formula & space group & functional & result \\
\hline
Co3 Ni3 V2 & #47 & r2SCAN & 3d-projected local density of states at the Fermi level per eV per vanadium atom 0.77; 3d-projected local density of states at the Fermi level per eV per cobalt atom 0.52; 3d-projected local density of states at the Fermi level per eV per nickel atom 0.42 \\
S8 Zr5 & #12 & r2SCAN & average atomic basin volume of zirconium from Bader analysis 13.1 Å^3; average atomic basin volume of sulfur from Bader analysis 27.0 Å^3 \\